crystal  space group  system  method  remark  surface energy [J/m2]  experimental value
Zn  Fm-3m  (100) surface  r²SCAN+rVV10  -  1.08  Zn (hcp, P63/mmc): mean surface energy 0.8 J/m²
hafnium niobium germanide (Hf<sub>2</sub>NbGe<sub>2</sub>)  #127  (210) surface plane  r2SCAN meta-GGA  -  2.27  -
SnSi<sub>23</sub>Se<sub>48</sub>(10-1) slab  #5  -  r²SCAN+rVV10  -  0.14  -
magnesium zinc selenide (Mg<sub>4</sub>ZnSe<sub>5</sub>)  #160  (11-20) surface plane  r²SCAN+rVV10  -  0.60  -
ScRhO3  P21/c  (100) surface  r2SCAN meta-GGA  -  1.94  -
spinel Cr<sub>2</sub>CoO<sub>4</sub>(311) slab  #227  -  r²SCAN+U  may be polar  1.99  -
silver mercury fluoride (AgHgF<sub>4</sub>)  #140  (112) surface plane  r2SCAN meta-GGA  -  0.44  -
strontium lead chloride (Sr<sub>3</sub>PbCl<sub>8</sub>)  #139  (102) surface plane  r2SCAN meta-GGA  -  0.30  -
intermetallic GdNiGa<sub>2</sub>(010) slab  #63  -  r2SCAN meta-GGA  -  1.22  -
stannite InZn<sub>2</sub>CuSe<sub>4</sub>(101) slab  -  -  r²SCAN+rVV10  -  0.63  -
delafossite InAgO<sub>2</sub>(01-12) slab  #166  -  r2SCAN meta-GGA  -  0.78  -
intermetallic Sc<sub>2</sub>RuAl<sub>3</sub>(21-30) slab  #194  -  DFT (PBEsol)  -  1.66  -
perovskite ZnKF<sub>3</sub>(211) slab  #221  -  r²SCAN+rVV10  -  0.80  -
WTe16Se7O56  Cm  (22-1) surface  r²SCAN+rVV10  -  0.46  -
Hg<sub>2</sub>I<sub>3</sub>Br(010) slab  #8  -  r²SCAN+rVV10  -  0.16  -
bismuth indium oxide (Bi<sub>3</sub>InO<sub>6</sub>)  #148  (10-11) surface plane  r2SCAN meta-GGA  -  0.46  -
rubidium silver telluride (RbAg<sub>6</sub>Te<sub>2</sub>)  #123  (001) surface plane  r²SCAN+rVV10  -  0.37  -
lanthanum silver antimonide (LaAgSb<sub>2</sub>)  #129  (112) surface plane  r2SCAN meta-GGA  -  0.75  -
scandium titanium iridium boride (Sc<sub>2</sub>TiIr<sub>5</sub>B<sub>2</sub>)  #127  (201) surface plane  r2SCAN meta-GGA  -  2.37  -
barium strontium scandium oxide (Ba<sub>2</sub>SrSc<sub>2</sub>O<sub>6</sub>)  #139  (001) surface plane  r2SCAN meta-GGA  -  0.55  -
orthorhombic perovskite VCaO<sub>3</sub>(100) slab  -  -  r²SCAN+U+rVV10  -  1.31  -
ullmannite-type IrSbSe(211) slab  -  -  r²SCAN+rVV10  may be polar  1.72  -
lead hafnium oxide (Pb<sub>5</sub>Hf<sub>5</sub>O<sub>14</sub>)  #1  (110) surface plane  r²SCAN+U+rVV10  may be polar  1.08  -
silver zinc indium telluride (AgZnInTe<sub>3</sub>)  #20  (031) surface plane  r²SCAN+rVV10  -  0.44  -